## KDy(SO4)2 (space group P-3m1)
DFT (r2SCAN) results
density: 3.38 g/cm³
energy above competing phases: 31 meV/atom

## CdGaAlS4 (cadmium gallium aluminum sulfide) (space group I-4)
HSEsol results
formation energy: -0.9 eV per atom